Computed values

Task: estimate the r²SCAN result for interstitial O near the interface of monoclinic ZrO2(001) on amorphous SiO2 (2.4 Å into the monoclinic ZrO2 from interface 1, bonded to 1 O at charge +2, bonded to 1 Si + 1 Zr at charge -2) (remark: one site in one model; a metastable level in HSE06; the defect moves or rebonds away from this site; the same calculation in HSE06 missed its lab check).
Answer: +1/0 transition energy with respect to the valence-band top of monoclinic ZrO₂ 0.45 eV, 0/-1 transition energy with respect to the valence-band top of monoclinic ZrO₂ 1.59 eV and -1/-2 transition energy with respect to the valence-band top of monoclinic ZrO₂ 1.34 eV